DFT results

Compound  System  Theory  Remark  Energy of the final state relative to the neutral dangling bond alone and NH3 in the gas [eV]
interfacial Si dangling bond (O₂Si back-bonds) at the Si(110)/SiO2 interface  1.4 Å into the amorphous SiO2 from interface 1, total charge 0, reaction: Si• + NH3 → Si-NH2 + H  HISS  one path at one site in one model; the released atom ends up bonded, not free; an end point may not be fully relaxed; the path dips below its end; not checked against measurements  -0.05